Computed values

rVV10 gives ZrPtS4 [P2/m, monoclinic] (+1% strain along [001], no Poisson relaxation) a mean electron effective mass of 0.44 electron masses.